DFT results

| Formula | Space group | System | Method | Remark | ⁷³Ge principal hyperfine coupling constant of smallest magnitude [MHz] | Intermediate-magnitude principal value of the ⁷³Ge hyperfine tensor [MHz] | Germanium-73 hyperfine interaction along the principal axis of strongest coupling [MHz] |
|---|---|---|---|---|---|---|---|
| diamond-cubic Ge | Fd-3m | Y on Ge's site, at the measured lattice, charge 0, spin 1/2, about C3v symmetry, nucleus: Ge with 3 Ge at 2.51 to 2.52 Å and 1 Y at 3.58 Å, with the most spin | HSE06 | this charge is never the stable one; probably depends on the cell's size; sensitive to the k-mesh; the isotropic part lacks core polarization | -216 | -216 | -237 |